{"compound": "alpha-quartz SiO2", "space_group": "P3221", "system": "defect pair of an As atom occupying a Si lattice site and a P atom occupying a Si lattice site, charge -1, spin 1/2, about C1 symmetry, nucleus: O with 1 Si at 1.57 Å and 1 As at 1.93 Å, 1.93 Å from the atom with the most spin", "method": "r2SCAN on HSE06 geometries", "remark": "this charge is never the stable one; in a test radical the isotropic part was over 25% off the all-electron value", "isotropic ¹⁷O hyperfine coupling a [MHz]": -27.1, "axial ¹⁷O hyperfine coupling b (A∥ = a + 2b) [MHz]": -9.96}
{"compound": "monoclinic HfO2", "system": "defect pair of a C atom occupying an O lattice site and a F atom occupying an O lattice site, charge +2, spin 1/2, on the O site with 3 Hf at a mean 2.08 Å and the O site with 3 Hf at a mean 2.08 Å, about C1 symmetry, nucleus: O with 4 Hf at 2.09 to 2.23 Å, 2.68 Å from the atom with the most spin", "method": "PBEsol on HSE06 geometries", "isotropic ¹⁷O hyperfine coupling a [MHz]": -4.64, "axial ¹⁷O hyperfine coupling b (A∥ = a + 2b) [MHz]": -2.19, "quadrupole coupling eQVzz/h of ¹⁷O [MHz]": -0.87, "net spin on the atom (in its Voronoi cell) [electrons]": 0.016}